Calculated properties

- m-ZrO₂, defect pair of the H interstitial and a substitutional Cl impurity at the O site, charge -1, at a 3-fold site of O, C1 symmetry: RPBE at r²SCAN's lattice minimum H-Zr bond distance at the defect in the 72-site cell with one k-point 1.947 Å